compound & system & method & remark & dopant–vacancy pair binding energy, adjacent Ti vacancy, positive if attractive [eV] & ΔE_a vs Ti self-diffusion, vacancy hop (barrier difference − binding) [eV] \\
\hline
B at an Ti site in a-TiSi & sample mean, one value per site & PBEsol on r²SCAN geometries & not checked against measurements; a learned potential made the glass; some hops differ from the host atom's; only 2 sites gave a value; sites were chosen for an easy hop of the host's atom & 0.44 & -0.25 \\
In at an Ti site in a-Ti₃₈B₂₅N₃₇ & sample mean, one value per site & RPBE on r²SCAN geometries & not checked against measurements; a learned potential made the glass; only 1 site gave a value; sites were chosen for an easy hop of the host's atom & -0.04 & -1.30 \\